Computed values

AuAgTe₄ (space group P2/c), (010)-oriented surface
functional: r2SCAN+rVV10
E_vac − E_VBM: 4.7 eV